Computed values

formula, symmetry, functional, width of the Fermi-level window between the doping limits [eV]
Zn2PtO4, P1, "derived from HSE06, and from the study of doping limits (r2SCAN, against HSE06's band edges)", 0.66
KInGe4Se6S4, I-4, "derived from HSE06, and from the study of doping limits (r2SCAN+rVV10, against HSE06's band edges)", 0.54
NaMg2InTe4, I-42m, "derived from HSE06, and from the study of doping limits (r2SCAN+rVV10, against HSE06's band edges)", 0.84
LiAgZnSiO4, I-4, "derived from HSE06, and from the study of doping limits (r2SCAN, against HSE06's band edges)", 1.00